Calculated properties

crystal	space group	system	functional	remark	gallium-69 contact hyperfine constant [MHz]	anisotropic part (A∥ − a_iso)/2 of the ⁶⁹Ga hyperfine interaction [MHz]
wurtzite GaN	P63mc	B on Ga's site next to Fe on Ga's site, charge 0, spin 5/2, about C1 symmetry, nucleus: Ga with 4 N at 1.95 to 1.96 Å, 3.22 Å from the atom with the most spin	PBEsol on HSE06 geometries	the isotropic part lacks core polarization	10.1	1.17